crystal	symmetry	case	functional	remark	result	measured
Mg(NO3)2·2H2O	P21/c	(001) surface, ending in O over half a plane of O and N	r2SCAN+rVV10	-	filled surface states above valence top 0.61 eV; tensile surface stress averaged over directions 0.1 N/m	-
Ca2GeO4	Pnma	Sb on Ge's site	DFT-HSE06	-	emission width at 300 K (hole capture at charge 0) 0.82 eV	-
CuC4N2H4Cl2	No. 12	(20-1)-oriented surface, 2 H termination above 2 C, from the bulk band edges	r2SCAN+rVV10	-	ionization energy 6.14 eV	-
B2CS	No. 122	(110)-oriented surface, B termination above CS	DFT-r2SCAN	-	surface energy 1.69 J/m²	-
Er2Te5O13	No. 2	-	r2SCAN+rVV10	4f levels left out	exfoliation energy 48.7 meV/Å²; exfoliation energy 69 meV/atom; layer ionisation energy 5.82 eV; layer electron affinity 2.26 eV	-
Bi2S3O12	No. 148	-	DFT-r2SCAN	-	energy above hull 25 meV/atom; cohesive energy 4.24 eV/atom; density 4.07 g/cm³; formation energy with spin-orbit coupling -1.374 eV/atom	Bi2S3O12 (phase not stated): density = 5.08 g/cm³, formation enthalpy = -607.1 kcal/mol, or -1.549 eV/atom (298 K)
HfSiO4	No. 141	Hf vacancy adjacent to a H interstitial	PBE0	the host may rearrange around v_Hf–H_i(+1)	transition level above valence band (+1/-1) 1.76 eV	-
MgCu2GeTe4	No. 121	Mg vacancy	r2SCAN+rVV10 with HSE06 band edges	further charges may be stable	transition level above valence band (0/-1) 0.05 eV; transition level below conduction band (0/-1) 0.83 eV; transition level above valence band (-1/-2) 0.18 eV; transition level below conduction band (-1/-2) 0.70 eV	-
AgSnO5As	No. 15	Sn-on-Ag antisite	r2SCAN with HSE06 band edges	further charges may be stable	transition level above valence band (+1/0) 2.25 eV; transition level below conduction band (+1/0) 0.04 eV	-
monoclinic Ga2CaO4	-	H interstitial, in the growth that favours it most	r2SCAN with HSE06 band edges	-	formation energy with Fermi level at valence band top (charge +1) -2.24 eV; formation energy with Fermi level at valence band top (charge -1) 5.73 eV	-
Pr2(HPO3)3·H2O	P21/c	interstitial Pr, in equilibrium with the phases into which the crystal would decompose	r2SCAN with HSE06 band edges	-	formation energy with Fermi level in mid gap 6.21 eV	-
SrSi7P10	No. 1	C on the P site, site 1a at 0.35 0.43 0.25	DFT-HSE06	further charges may be stable	transition level above valence band (0/-1) 0.21 eV; transition level below conduction band (0/-1) 1.15 eV	-
Al3GaN4	No. 31	N vacancy, site 4b at 0.24 0.66 0.38	DFT-HSE06	-	transition level above valence band (+3/+2) 0.73 eV; transition level below conduction band (+3/+2) 4.23 eV; transition level above valence band (+2/+1) 0.78 eV; transition level below conduction band (+2/+1) 4.18 eV; transition level above valence band (+1/0) 3.93 eV; transition level below conduction band (+1/0) 1.04 eV	-
tetragonal MgF2	-	Cl on the F site	r2SCAN with HSE06 band edges	-	transition level above valence band (+1/0) 1.68 eV; transition level below conduction band (+1/0) 7.79 eV	-
Hg3MgSe4	No. 215	Mg vacancy, in the growth that favours it most	r2SCAN+rVV10 with HSE06 band edges	further charges may be stable	formation energy with Fermi level in mid gap 1.38 eV	-
SbTeCl	P3m1	-	r2SCAN+rVV10	-	layer strain when freed 0.0 %; layer spacing in the crystal 6.27 Å; shortest contact between layers 3.74 Å	-